Simulation summary

Within DFT-PBE, LiCaInF6 [P-31c] is found to have a Voigt–Reuss–Hill shear modulus of 25.92 GPa, a VRH-averaged elastic modulus E of 67.24 GPa, a single-crystal elastic constant C11 of 87.18 GPa, a single-crystal elastic constant C12 of 39.82 GPa and a single-crystal elastic constant C13 of 42.60 GPa.
Within PET-OMat-S (machine-learned potential), B3AlN2P2 [P3m1] is found to have a formation enthalpy of -0.46 eV/atom.
zinc-blende BP [F-43m] (+1.5% biaxial strain in the (001) plane) was studied in GW (G0W0 from PBE), where its calculated electronic band gap equals 1.62 eV. Experimentally, unstrained BP (adamantine, F-43m) has a band gap of 2.0 eV (300 K).
Within DFT-PBE, hexagonal ordered ZnS0.5Se0.5 [P6_3mc] (biaxially strained by +3% in the (0001) plane) is found to have a unit cell dimension a of 4.068 Å, a c-axis length of 12.73 Å, a ρ of 4.401 g/cm^3, a mean nearest-neighbour distance of 2.414 Å, a distance from sulfur to the closest atom in its first coordination shell of 2.359 Å and a distance from S to its farthest first-shell neighbor of 2.447 Å.